Simulation summary

CsRbMgCrH6 (P3m1) (spins alternating (10-11) planes) was studied in HSEsol, where its calculated band gap equals 2.04 eV.

Within vdW-DF, intermetallic TiNb2Mn3 (P4/mmm) is found to have a calculated band gap of 0.00 eV.

intermetallic Hf3Zr3PtLi (R3) was studied in DFT (LDA), where its calculated band gap equals 0.00 eV.

Within DFT (LDA), the lithium scandium rhodium antimonide LiScRhSb (F-43m) is found to have a calculated band gap of 0.90 eV.

the indium zinc nitride In2ZnN (Cmcm) (uniaxial strain ε = -3% along [100]) was studied in DFT (LDA), where its calculated band gap equals 0.00 eV.

Within hybrid DFT (HSE06), AgAu2Cd2MgY3 (Ama2) is found to have a calculated band gap of 0.00 eV.

AlAs3Ga4N2 (R3m) was studied in hybrid DFT (HSE06), where its calculated band gap equals 0.00 eV.

Within GW (G0W0 from r²SCAN), BiCu2O2Se2Y (Cmm2) (pressurized to 10 GPa) is found to have a calculated band gap of 2.08 eV.

the lanthanum yttrium oxide LaYO3 (R-3) (-1.5% equibiaxial strain in (11-20)) was studied in hybrid DFT (HSE06), where its calculated band gap equals 5.48 eV.

the titanium molybdenum tantalum carbide TiMoTaC3 (P3m1) (uniaxial strain ε = -1% along [0001]) was studied in hybrid DFT (HSE06), where its calculated band gap equals 0.00 eV.

intermetallic LiNbRhGa (F-43m) was studied in r²SCAN0, where its calculated band gap equals 1.80 eV.

intermetallic FeRu4In5 (P4/mmm) (pressurized to 2.5 GPa) was studied in PBEsol+DMFT, where its calculated band gap equals 0.00 eV.